Computed values

Within HSE06, as a correction to r²SCAN+rVV10, LaAg(CO₃)₂(010) in Pmc2₁ is found to have an IP (HSE06, most stable facet) of 5.65 eV and a depth of the HSE06 conduction band minimum below the vacuum level of 1.37 eV.